Ir3Ni3Cu [Cm] was studied in r²SCAN, where its ⟨dNN⟩ (Ir site, 12-fold coordination) equals 2.600 angstrom.
Ti2IrAl5 [C2/m] was studied in r²SCAN, where its ⟨dNN⟩ (Ir site, 12-fold coordination) equals 2.787 angstrom.
Within GGA-PBEsol, NiAgIr3 [Cm] is found to have a ⟨dNN⟩ (Ir site, 12-fold coordination) of 2.692 angstrom.
Within GGA-PBEsol, IrPd3Ni [Cm] is found to have a ⟨dNN⟩ (Ir site, 12-fold coordination) of 2.675 angstrom.
Ir3PtPd3Al [C2/c] was studied in GGA-PBEsol, where its ⟨dNN⟩ (Ir site, 12-fold coordination) equals 2.719 angstrom.